First-principles data

Calculations on MgScPd5Pt (I212121) with r²SCAN yield an E_form of -0.71 eV atom⁻¹.
With rVV10, we obtain for a sheet of Hf3Te2 (I4/mmm) (1 layer) an E_form of -0.44 eV atom⁻¹.
Calculations on Cu2Ni2Zn4SiGe (P2/m) with PBEsol yield an E_form of -0.19 eV atom⁻¹.
Calculations on Sc₃AsS₂ (P3̄m1) with r²SCAN+SOC yield an E_form of -1.98 eV atom⁻¹.
With PBEsol, we obtain for Ir₃S₈ (R3̄) an E_form of -0.44 eV atom⁻¹.
Calculations on HfLa₂MgO₆ (P2₁/c) with PBEsol yield an E_form of -3.40 eV atom⁻¹.
With r²SCAN+rVV10, we obtain for BaFeRhAs2 (I-4m2) an E_form of -0.70 eV atom⁻¹.
Calculations on W₂NbS₃Te₃ (Cm) with r²SCAN (remark: doubtful: it includes the strain energy of another functional's geometry) yield an E_form of -0.61 eV atom⁻¹.
With r²SCAN, we obtain for Cu₂AgCo₂ (P3m1) (remark: doubtful: it includes the strain energy of another functional's geometry) an E_form of 0.18 eV atom⁻¹.
With N12, we obtain for InBi₃Se₆ (P2₁/m) (remark: doubtful: it includes the strain energy of another functional's geometry) an E_form of -0.32 eV atom⁻¹.
With HSE06, we obtain for MoZr₂Ge₂ (P4/mbm) an E_form of -0.79 eV atom⁻¹.
With vdW-DF3-opt1, we obtain for AlRhHf (Pnma) (remark: doubtful: it includes the strain energy of another functional's geometry) an E_form of -0.87 eV atom⁻¹.
Calculations on Al₆Zn₂Ni (P6̄2m) with r²SCAN yield an E_form of -0.13 eV atom⁻¹.
With HSE06, we obtain for SnTiCd₂Cu₄Se₄Te₄ (Amm2) (remark: doubtful: it includes the strain energy of another functional's geometry) an E_form of -0.49 eV atom⁻¹.
Calculations on IrRh3Co4Al8 (P4/mmm) with PBEsol yield an E_form of -0.82 eV atom⁻¹.
Calculations on Pt₃TeSe₅ (Cm) with HSE06+D3(BJ) (remark: doubtful: it includes the strain energy of another functional's geometry) yield an E_form of -0.45 eV atom⁻¹.
Calculations on hexagonal lanthanum chloride with HSE06 yield an E_form of -2.62 eV atom⁻¹. Experiment gives it a formation enthalpy of -255.91 kcal/mol (298 K, solution calorimetry).
Calculations on ordered PdSi₀.₅Ge₂.₅P₂ (P1) with HSE06 yield an E_form of -0.23 eV atom⁻¹.
Calculations on BaSrGa2F10 (C2) with HSE06 yield an E_form of -3.35 eV atom⁻¹.
Calculations on chalcopyrite copper aluminum disulfide with PET-OMat-S (machine-learned potential) yield an E_form of -0.82 eV atom⁻¹.
Calculations on double perovskite Ba2ScTaO6 (Fm-3m) with rSCAN yield an E_form of -3.49 eV atom⁻¹.
With GAM, we obtain for InZrTe (I4/mmm) (remark: doubtful: it includes the strain energy of another functional's geometry) an E_form of -0.15 eV atom⁻¹.
Calculations on Fe₂VNb (P4/mmm) with OFR2 (remark: doubtful: it includes the strain energy of another functional's geometry) yield an E_form of -0.10 eV atom⁻¹.
With BLYP, we obtain for Mo₂W₄Nb₃Ta₃ (I4/mmm) (remark: doubtful: it includes the strain energy of another functional's geometry) an E_form of -0.07 eV atom⁻¹.